Computed values

Calculations on a surface O atom (bonded to Al, and to Si of the adsorbate; level with the adsorbate-free surface's top heavy atom) beside the adsorbed product of the step O-H* + SiMe3(NMe2) → O-SiMe3* + HNMe2 on AlN(10-10) with coadsorbed OH and H, one on each first-layer Al and N atom, respectively (1.08 nm⁻² coverage) with r²SCAN+rVV10 (remark: the surface is metastable, as it has a lower form; the product may have lower forms) yield a bond length d(O-Al) of 1.72 angstrom and a surface–adsorbate O–Si bond length of 1.64 angstrom.

Calculations on the aqueous-phase association [VO(OH)₃] + C₃H₄O₄ ⇌ [VO(C₃H₂O₄)(OH)(H₂O)₂] (ligand, in any protonation state: malonate) with r²SCAN-D4/SMD//B3LYP-D4 with 12 explicit outer waters (remark: not checked against measurements, and ωB97M-V/SMD's mean absolute error on binding constants is 1.8 log units) yield a logarithm of the equilibrium constant (log_10 K) at 25 °C of 1.8.

With rev-vdW-DF2, we obtain for the surface reaction CH₃N_ads → CH₃_ads + N_ads on single-crystal Ni(111) (remark: this method missed its lab check) an intrinsic activation energy of the surface step, from the adsorbed reactant of 1.65 eV.

Calculations on the gas-phase reaction MoOF4 + Si(OH)2(OSiH3)2 → MoO(OSi(OH)(OSiH3)2)F3 + HF (second reactant: a molecular model of a geminal silanol; surface modeled: silica) with ωB97X-D3(BJ) (ωB97X-V for some structures) yield an entropy of activation at 298 K with respect to the free reactants (singlet channel, 1 bar standard state) of -187.0 J/(mol K) and a zero-point energy of the singlet transition state relative to the separated reactants of -5.2 kJ/mol.